First-principles data

orthorhombic Pd3ZrGe2 (space group Pmc21) / DFT-r2SCAN / plasma frequency: 2.68 eV / root-mean-square Fermi velocity: 2.89 ×10⁵ m/s / ρ·λ: 21.1 ×10⁻¹⁶ Ω m² / smallest intraband plasma frequency: 2.40 eV / maximum plasma frequency: 3.15 eV / resistivity scaling figure of merit ρλ for the best axis: 15.7 ×10⁻¹⁶ Ω m²
Sr3ScSn12 (space group P4/mmm) / DFT-r2SCAN / density of states at the Fermi energy including spin-orbit interaction: 0.39 per eV per atom
monoclinic CaSiO3 (space group P21/m) / DFT-r2SCAN / shortest Si–O distance: 1.59 Å / shortest Ca–O distance: 2.23 Å
triclinic Sb2S3 (space group P-1) / r2SCAN+rVV10 / me* at 3° from c: 0.28 m_e / electron m* at 17° relative to [110]: 0.76 m_e / electron effective mass m* along a direction tilted 25° from the reciprocal axis a*: 2.8 m_e